HSE06-D3//r2SCAN+rVV10 predicts that Ga(tBu)3 adsorbed on α-cristobalite SiO2(101) with 4.9 single silanols per nm² (molecular adsorption, coverage 0.61 nm⁻²) (remark: the same calculation in r2SCAN+rVV10 missed its lab check) has an adsorption energy, defined as E(adsorbate/surface) − E(surface) − E(free adsorbate) of -1.19 eV.